Computed values

[r2SCAN meta-GGA] tetragonal Ti2VN3(001) slab (I4/mmm), 12.5 Å film: mean nearest-neighbour (NN) spacing = 2.038 angstrom, film thickness measured between the outermost atomic centers = 10.64 angstrom, shortest interatomic distance d_min = 1.943 angstrom
[vdW-DF-C09] cuprite-type Ag2O(111) slab (Pn-3m), 10.7 Å film (remark: doubtful: it includes the strain energy of another functional's geometry): surface energy = 0.79 J m-2